monoclinic Na2HOBr in P21/m, neutral H vacancy, 30-atom cell by DFT-PBEsol -> calculated width of the largest electronic gap close to EF 2.768 eV, calculated ε(lowest unoccupied) − ε(highest occupied) 0.489 eV
PtCoGe in P3m1 by hybrid DFT (HSE06) -> net spin moment 0.5 μB per atom
orthorhombic Ca2SnSe4 in Cmmm, neutral Se vacancy (4-fold site), 28-atom cell by DFT (r2SCAN) -> average nearest-neighbor outward relaxation at the defect site 0.147 Å, largest displacement magnitude among host-lattice atoms 0.475 Å
trigonal LaRhIn in P31m by r2SCAN+SOC -> mean density of states in a window of roughly ±0.4 eV centred on EF 0.708 states/eV per atom